Calculations on dissolved K in VN in P-6m2 (rich limits set by the pure elements or spontaneous vacancies, ignoring other compounds) with PBEsol on r2SCAN geometries (remark: the same calculation in r2SCAN missed its lab check; a structure wasn't relaxed in its final electronic state; this route is in doubt) yield an equilibrium activation energy of diffusion by V vacancies, from its most stable site (V-rich) of 6.69 eV and an equilibrium activation energy of diffusion by V vacancies, from its most stable site (N-rich) of 3.93 eV.
With RPBE on r2SCAN geometries, we obtain for germanium impurity atoms dissolved in divanadium nitride in P3̄1m, No. 162 (rich limits from the elemental reference phases or the onset of spontaneous vacancy formation, neglecting secondary compound phases) (remark: the same calculation in r2SCAN missed its lab check; this route is in doubt) an equilibrium activation energy of diffusion by V vacancies, from its most stable site (V-rich) of 4.82 eV and an equilibrium activation energy of diffusion by V vacancies, from its most stable site (N-rich) of 3.35 eV.